Computed values

crystal  symmetry  theory  volume per atom [A^3/atom]
hexagonal Y3O  P6322  DFT-PBEsol  22.4